Calculated properties

Calculations on Re on an AlGaN<sub>2</sub>(000-1) substrate with r²SCAN with HSE06 band edges (remark: this method failed its lab check) yield an electron Schottky barrier of 1.51 eV and a hole Schottky barrier of 2.68 eV.